DFT results

Within DFT-PBE, Al7N2P3As2 [Imm2] is found to have a heat of formation of -0.60 eV atom⁻¹.
SnC2Si9 [P3] (-1% biaxial strain in the (0001) plane) was studied in PET-OMAD-S (machine-learned potential), where its E$_{strain}$ equals 2.814 meV per atom and its direction-averaged in-plane stress σ$_{ip}$ (positive for tension) equals -2.663 GPa.
monoclinic Ni$_3$GeO$_4$ [Cm, No. 8] (+1% uniaxial strain along [001]) was studied in r2SCAN+rVV10, where its maximum site-projected spin moment equals 1.665 μ_B.
Within PET-OMAD-S (machine-learned potential), tetragonal Hf$_2$AgCd [P4mm, No. 99] (+3% biaxial strain in the (001) plane, other dimensions held) is found to have a lowest optical-branch frequency at the BZ center (negative for an imaginary mode) of 76.28 cm⁻¹.
orthorhombic TeMoO$_6$ [Cmcm, No. 63] was studied in PET-MAD-S 1.6 (machine-learned potential), where its Hill shear modulus equals 128.2 GPa and its Hill-averaged Young's modulus equals 319.0 GPa.
rhombohedral GaIn$_3$O$_6$ [R3, No. 146] (on the lattice of ScIn3O6) was studied in WC, where its theoretical smallest valence-to-conduction band gap at the same k-point equals 0.817 eV.
SrSnTi2O6 [P4/mmm] was studied in DFT-PBEsol, where its cell volume per atom equals 11.8 Å3/atom.
Within DFT-PBE, Sn3CO8 [Cmmm] (remark: doubtful: it includes the strain energy of another functional's geometry) is found to have a heat of formation of -0.85 eV atom⁻¹.
Within r2SCAN+rVV10, NbWMo2S8 [Pmm2] is found to have an electronic DOS in a window of about ±0.4 eV centered on the Fermi energy of 0.268 states/eV per atom.
Within mBJ, monoclinic SnGeSiO$_6$ [P2, No. 3] is found to have a theoretical E$_g$ of 5.42 eV.
monoclinic CuInW$_2$O$_8$ [P2, No. 3] (+1% uniaxial strain along [001]) was studied in DFT-PBE, where its E$_{strain}$ equals 0.618 meV per atom and its uniaxial stress (+ tensile, − compressive) equals 1.629 GPa.
Within HSE06@PBE, orthorhombic SiSe$_2$ is found to have a theoretical smallest valence-to-conduction band gap at the same k-point of 2.671 eV.